{"formula": "diamond cubic Si", "case": "W_{Si}, dopant-favourable growth limit, (Δμ_W, Δμ_Si) = (-0.93, 0) eV with respect to the elements", "xc": "r²SCAN with HSE06 band edges", "remark": "the defect may not keep this charge in a larger cell; not checked against measurements", "formation energy with Fermi level at valence band top (charge -2) [eV]": 7.13}